Computed values

We ran r2SCAN+DMFT at 600 K with a fixed double counting, paramagnetic on V₄MnFe₃ [Im-3m] (double counting: fixed, bands: r2scan, kelvin: 600) and found that its paramagnet's gap by DMFT is 0.0 eV.

We ran DFT (r2SCAN) on the (100) surface of ZrNb3Mn8 [P-4m2] and found that its surface energy is 2.12 J/m2.